DFT results

YNiCu, (110) surface slab, around 9 Å in thickness, indices relative to the ordered structure's axes, outermost Cu exchanged for Zn by DFT-HSE06 → work function Φ 3.24 eV
MgZrSb, (100) surface slab, around 11 Å in thickness, indices relative to the ordered structure's axes, outermost Mg exchanged for Cd by vdW-DF3-opt2 → work function Φ 4.29 eV
Mn₃B₂ (101) [P4/mbm, no. 127], slab thickness = 5.1 Å by DFT-r2SCAN (remark: doubtful) → work function Φ 4.16 eV
Sc₂RhGeSi (001) [C2/m, no. 12], slab thickness = 8.4 Å by DFT-r2SCAN → work function Φ 3.66 eV
NbGeAs (100) [P4/nmm, no. 129], slab thickness = 5.3 Å by DFT-HSE06 → work function Φ 4.62 eV
HfNb₆Mo₂, (001) surface slab, around 9 Å in thickness, indices relative to the ordered structure's axes, outermost Nb exchanged for Ti by DFT (LDA) → work function Φ 2.98 eV
Ge3Se4 [C2/m], (010) surface, 9.3 Å film by DFT-r2SCAN → work function Φ 5.06 eV
BaSr3Sb2O [I4mm], (100) surface, 12.4 Å film by r2SCAN+D4 → work function Φ 2.87 eV